1. MgTi$_5$Ir$_6$ in Immm: DFT-r2SCAN mean imaginary dielectric constant ε₂ due to interband transitions at wavelengths of 800 to 2500 nm 20
2. Mg$_4$Ag$_3$ in R-3: DFT-r2SCAN mean imaginary dielectric constant ε₂ due to interband transitions at wavelengths of 800 to 2500 nm 16
3. YZr$_2$Ga$_6$ in P6/mmm: DFT-r2SCAN mean imaginary dielectric constant ε₂ due to interband transitions at wavelengths of 800 to 2500 nm 25
4. YPdAl6 in P4/mmm: DFT-r2SCAN mean imaginary dielectric constant ε₂ due to interband transitions at wavelengths of 800 to 2500 nm 37
5. Ti4Rh4Pt5 in I4/m: DFT-r2SCAN mean imaginary dielectric constant ε₂ due to interband transitions at wavelengths of 800 to 2500 nm 51
6. Hf$_6$Zn$_5$Ga in Immm: DFT-r2SCAN mean imaginary dielectric constant ε₂ due to interband transitions at wavelengths of 800 to 2500 nm 25
7. LaY2MgN in P4/mmm: DFT-r2SCAN mean imaginary dielectric constant ε₂ due to interband transitions at wavelengths of 800 to 2500 nm 20
8. CaSc$_2$Pd$_2$ in P4/mbm: DFT-r2SCAN mean imaginary dielectric constant ε₂ due to interband transitions at wavelengths of 800 to 2500 nm 31
9. PdAuBi4 in I4/mcm: r2SCAN+rVV10 mean imaginary dielectric constant ε₂ due to interband transitions at wavelengths of 800 to 2500 nm 63
10. LaTe2 in P4/nmm: r2SCAN+rVV10 mean imaginary dielectric constant ε₂ due to interband transitions at wavelengths of 800 to 2500 nm 1.3
11. Hf$_4$GeP in P4/mcc: DFT-r2SCAN mean imaginary dielectric constant ε₂ due to interband transitions at wavelengths of 800 to 2500 nm 26
12. CuZnSn$_2$As$_4$ in I-4: r2SCAN+rVV10 mean imaginary dielectric constant ε₂ due to interband transitions at wavelengths of 800 to 2500 nm 6.2